DFT results

AlCV<sub>2</sub> MAX phase, Vac<sub>C</sub> (q = 0) center | r²SCAN with the RPA's correction | RPA-corrected carbon vacancy formation energy 2.11 eV
C<sub>2</sub>HfTa in #166, V<sub>C</sub> (q = 0) center | r²SCAN with the RPA's correction | RPA-corrected carbon vacancy formation energy 1.39 eV
C<sub>3</sub>UZr<sub>2</sub> in #12, V<sub>C</sub> (q = 0) center | r²SCAN with the RPA's correction | RPA-corrected carbon vacancy formation energy 2.24 eV